Computed values

Q: What does PET-OMAD-S+D3(BJ) (machine-learned potential) give for monoclinic In2 S1 Se2 (space group Cc)?
A: The cell volume per atom is 26.1 Å^3/atom.